Computed values

amorphous InGaZnO4, Zn atom (bonded to 4 O; 3.89 Å from the defect) at an O vacancy holding one H (charge -1; as H on metal; the missing O was bonded to 1 Ga and 3 Zn; nearest metals Zn at 1.8 Å, Zn at 1.9 Å, Zn at 2.0 Å, Ga at 3.0 Å and In at 3.3 Å) by r²SCAN (remark: such values missed their lab check; a learned potential made the glass; it may ionize in a larger cell; metals trap two of the electrons, and in HSE06 such forms are almost never as stable as charge +1; the sign means little, as η is near 1) → ⁶⁷Zn NMR quadrupolar coupling parameter C_Q 11.7 MHz, quadrupolar asymmetry parameter η$_Q$ 0.94